Simulation summary

V₂CdPb₂O₈ in No. 11 was studied in PBE+U, where its lattice parameter a equals 7.490 Å, its lattice parameter b equals 6.800 Å, its cell length c equals 9.301 Å and its ∠(a, c) of the conventional cell equals 113.1 degrees.
Within SevenNet-l3i5+D3(BJ) (machine-learned potential), TiMgS₃ in No. 99 is found to have a ΔH_f of -1.1 eV per atom.
As measured, HgTe (F-43m) has a band gap of 0.0 eV (300 K). Within PBEsol, HgTe in No. 154 is found to have a calculated minimum direct band gap of 0.687 eV.
LuGa2AlO6 in R3 was studied in MACE-MPA-0 (machine-learned potential), where its C44 equals 74.10 GPa, its polycrystalline Poisson's ratio ν (Hill average) equals 0.305, its polycrystalline P-wave velocity equals 6.380 km/s, its transverse sound velocity v_t of the polycrystalline aggregate equals 3.381 km/s and its Debye characteristic temperature from elastic data equals 515.1 K.